{"compound": "Zr4RuAlN2", "space_group": "P-6m2", "method": "PBEsol+DMFT", "max. long-lived d moment (PM state) [Bohr magnetons]": 0.082, "largest unscreened (instantaneous) d-shell local moment [Bohr magnetons]": 1.514, "quasiparticle mass renormalization": 1.045}
{"compound": "LiScNiSi", "space_group": "F-43m", "system": "-1.2% biaxial strain in the (001) plane", "method": "PBEsol+DMFT", "max. long-lived d moment (PM state) [Bohr magnetons]": 0.000, "largest unscreened (instantaneous) d-shell local moment [Bohr magnetons]": 0.997}
{"compound": "NbPt2", "space_group": "I4/mmm", "method": "PBEsol+DMFT", "max. long-lived d moment (PM state) [Bohr magnetons]": 0.115, "largest unscreened (instantaneous) d-shell local moment [Bohr magnetons]": 1.686, "quasiparticle mass renormalization": 1.075}
{"compound": "molybdenum triboride (MoB3)", "space_group": "R-3m", "system": "+1.6% biaxial strain in the (0001) plane", "method": "PBEsol+DMFT", "max. long-lived d moment (PM state) [Bohr magnetons]": 0.060, "largest unscreened (instantaneous) d-shell local moment [Bohr magnetons]": 1.716, "quasiparticle mass renormalization": 1.045}
{"compound": "magnesium titanate (MgTiO3)", "space_group": "C2/m", "method": "PBEsol+DMFT", "max. long-lived d moment (PM state) [Bohr magnetons]": 0.021, "largest unscreened (instantaneous) d-shell local moment [Bohr magnetons]": 1.206}
{"compound": "TiIr2Ga", "space_group": "I4/mmm", "method": "PBEsol+DMFT", "max. long-lived d moment (PM state) [Bohr magnetons]": 0.017, "largest unscreened (instantaneous) d-shell local moment [Bohr magnetons]": 1.504, "quasiparticle mass renormalization": 1.042}
{"compound": "YTiB4", "space_group": "P6/mmm", "method": "PBEsol+DMFT", "max. long-lived d moment (PM state) [Bohr magnetons]": 0.009, "largest unscreened (instantaneous) d-shell local moment [Bohr magnetons]": 1.536, "quasiparticle mass renormalization": 1.042}
{"compound": "Ti2WMoS2Se6", "space_group": "Pmm2", "system": "-2% biaxial strain in the (010) plane", "method": "PBEsol+DMFT", "max. long-lived d moment (PM state) [Bohr magnetons]": 0.188, "largest unscreened (instantaneous) d-shell local moment [Bohr magnetons]": 1.754, "quasiparticle mass renormalization": 1.075}
{"compound": "Ni2PtB3", "space_group": "C2/m", "method": "PBEsol+DMFT", "max. long-lived d moment (PM state) [Bohr magnetons]": 0.000, "largest unscreened (instantaneous) d-shell local moment [Bohr magnetons]": 1.045, "quasiparticle mass renormalization": 1.137}
{"compound": "copper(III) fluoride (CuF3)", "space_group": "R-3c", "system": "+2.4% biaxial strain in the (10-10) plane", "method": "PBEsol+DMFT", "max. long-lived d moment (PM state) [Bohr magnetons]": 1.786, "largest unscreened (instantaneous) d-shell local moment [Bohr magnetons]": 1.836}
{"compound": "NbPd6Zn", "space_group": "P4/mmm", "method": "PBEsol+DMFT", "max. long-lived d moment (PM state) [Bohr magnetons]": 0.066, "largest unscreened (instantaneous) d-shell local moment [Bohr magnetons]": 1.733, "quasiparticle mass renormalization": 1.072}
{"compound": "TiTaGaC", "space_group": "P-3m1", "system": "+3% biaxial strain in the (0001) plane", "method": "PBEsol+DMFT", "max. long-lived d moment (PM state) [Bohr magnetons]": 0.074, "largest unscreened (instantaneous) d-shell local moment [Bohr magnetons]": 1.557, "quasiparticle mass renormalization": 1.050}
{"compound": "TiNi2Si2", "space_group": "I4/mmm", "system": "at 10 GPa", "method": "PBEsol+DMFT", "max. long-lived d moment (PM state) [Bohr magnetons]": 0.149, "largest unscreened (instantaneous) d-shell local moment [Bohr magnetons]": 1.632, "quasiparticle mass renormalization": 1.210}
{"compound": "HfMoS3Te", "space_group": "P3m1", "method": "PBEsol+DMFT", "max. long-lived d moment (PM state) [Bohr magnetons]": 0.067, "largest unscreened (instantaneous) d-shell local moment [Bohr magnetons]": 1.781, "quasiparticle mass renormalization": 1.020}
{"compound": "Ti6Mn4CoPd", "space_group": "I4/mmm", "method": "PBEsol+DMFT", "max. long-lived d moment (PM state) [Bohr magnetons]": 0.253, "largest unscreened (instantaneous) d-shell local moment [Bohr magnetons]": 1.863, "quasiparticle mass renormalization": 1.327}
{"compound": "vanadium monoselenide (VSe)", "space_group": "P6_3/mmc", "system": "-1% uniaxial strain along [0001]", "method": "PBEsol+DMFT", "remark": "not the ground state", "max. long-lived d moment (PM state) [Bohr magnetons]": 2.940, "largest unscreened (instantaneous) d-shell local moment [Bohr magnetons]": 3.093}